Computed values

Pd3Bi3Sb in R-3, Pb substituting for Bi, 1 in 12
functional: vdW-DF-C09
remark: doubtful: it includes the strain energy of another functional's geometry
ΔE_sub: 0.04 eV

In3Ga5P7As in Pmm2, substitutional Pb impurity at the Ga site (site 4 of 5), on 1 of 10 sublattice sites
functional: N12
remark: doubtful: it includes the strain energy of another functional's geometry
ΔE_sub: 2.00 eV

Si in P21/m, P on a lattice site (site 6 of 9), on 1 of 36 sublattice sites
functional: DFT-PBEsol
remark: doubtful
ΔE_sub: 0.12 eV

double perovskite La2ZnTiO6, substitutional Sc impurity at the La site, on 1 of 8 sublattice sites
functional: r²SCAN+D3(BJ)
remark: doubtful: the cell isn't fully relaxed
ΔE_sub: 1.24 eV

4H(b)-TaSe2, substitutional Ru impurity at the Ta site (site 2 of 2), on 1 of 12 sublattice sites
functional: PET-OMat-S (machine-learned potential)
remark: doubtful: it includes the strain energy of another functional's geometry
ΔE_sub: 0.87 eV

Mo2V2S3Se5 in P3m1, substitutional Bi impurity at the vanadium site (next to 6 Se), on 1 of 6 sublattice sites
functional: r²SCAN+D3(BJ)
ΔE_sub: 4.50 eV

ordered ZnS0.6Te0.4 in R3m, substitutional Bi impurity at the S site (site 3 of 3), on 1 of 12 sublattice sites
functional: DFT (LDA)
remark: doubtful: it includes the strain energy of another functional's geometry
ΔE_sub: 2.95 eV

UCu2As2 in P-3m1, substitutional Sn impurity at the As site, on 1 of 18 sublattice sites
functional: DFT (r2SCAN)
remark: doubtful: it includes the strain energy of another functional's geometry
ΔE_sub: 2.30 eV

C15 YbCo2, substitutional Mn impurity at the Co site, on 1 of 16 sublattice sites
functional: DFT-PBEsol
ΔE_sub: 0.29 eV

Mn5Si3-type Zr5Si3, substitutional Ga impurity at the Si site, on 1 of 12 sublattice sites
functional: DFT (r2SCAN)
ΔE_sub: 0.64 eV

BaAu8Cu4 in C2/m, substitutional Ag impurity at the Au site (14-fold site), on 1 of 16 sublattice sites
functional: DFT (r2SCAN)
ΔE_sub: 0.06 eV

LaYRu2Si2 in P4mm, substitutional Ti impurity at the Y site, on 1 of 4 sublattice sites
functional: hybrid DFT (HSE06)
remark: doubtful: it includes the strain energy of another functional's geometry
ΔE_sub: 0.86 eV

VNbO4 in Pmma, substitutional Co impurity at the vanadium site, on 1 of 4 sublattice sites
functional: optB88-vdW
remark: doubtful: it includes the strain energy of another functional's geometry
ΔE_sub: 3.41 eV

Mg4ZrNb3N8 in R-3m, substitutional Pb impurity at the Nb site, on 1 of 6 sublattice sites
functional: hybrid DFT (HSE06)
ΔE_sub: 6.73 eV

Hf2Zr2WC5 in R3m, substitutional Nb impurity at the Hf site (site 2 of 2), on 1 of 6 sublattice sites
functional: DFT (r2SCAN)
remark: doubtful: the cells may differ in a second way, such as a distortion that only some of them made, so their differences needn't come from the stated change
ΔE_sub: 0.60 eV

SrAg3Al2 in P6/mmm, substitutional In impurity at the Ag site, on 1 of 18 sublattice sites
functional: r²SCAN+SOC
remark: doubtful: it includes the strain energy of another functional's geometry
ΔE_sub: -0.05 eV

β-ZnP2 in P21/c, Cu substituting for Zn (site 1 of 2), 1 in 8
functional: DFT (LDA)
remark: doubtful
ΔE_sub: 0.27 eV

HfTi3N4 in I4/mmm, C substituting for N (next to 1 Hf and 5 Ti), 1 in 16
functional: PET-OMat-S (machine-learned potential)
ΔE_sub: 1.54 eV

In2HgTe2 in P-1, substitutional Cd impurity at the In site (next to 2 Hg and 4 Te), on 1 of 12 sublattice sites
functional: SG4
remark: doubtful: it includes the strain energy of another functional's geometry
ΔE_sub: 0.05 eV

Y2HfP3 in P-3m1, substitutional Sr impurity at the Y site, on 1 of 8 sublattice sites
functional: hybrid DFT (HSE06)
remark: doubtful: it includes the strain energy of another functional's geometry
ΔE_sub: 1.64 eV

SrPt2Zn3 in P6/mmm, substitutional Zr impurity at the Sr site, on 1 of 6 sublattice sites
functional: DFT (r2SCAN)
ΔE_sub: 0.57 eV

Ti3VC3 in Cmcm, substitutional Ta impurity at the Ti site (site 2 of 2), on 1 of 12 sublattice sites
functional: BEEF-vdW
remark: doubtful: it includes the strain energy of another functional's geometry
ΔE_sub: 0.03 eV

black P in Cmce, Br on a lattice site, on 1 of 24 sublattice sites
functional: HSE06+D3(BJ)
remark: doubtful: it includes the strain energy of another functional's geometry
ΔE_sub: 2.50 eV

TiTaRu2 in Cmmm, substitutional Ni impurity at the Ru site (site 1 of 2), on 1 of 12 sublattice sites
functional: hybrid DFT (HSE06)
remark: doubtful: it includes the strain energy of another functional's geometry
ΔE_sub: 0.58 eV